HSE06 hybrid DFT run on Ba15Zr4Ti12SnO48 (space group R3m) finished: formation energy per atom = -3.21 eV/atom
r2SCAN meta-GGA run on AgCd2AlO4 (space group Pmn21) finished: formation energy per atom = -1.63 eV/atom
r2SCAN meta-GGA run on Hg16Cd15AuO16Se16 (space group P1) finished: formation energy per atom = -0.58 eV/atom
DFT (PBEsol) run on BaIrAgH6 (space group F-43m) finished: formation energy per atom = -0.33 eV/atom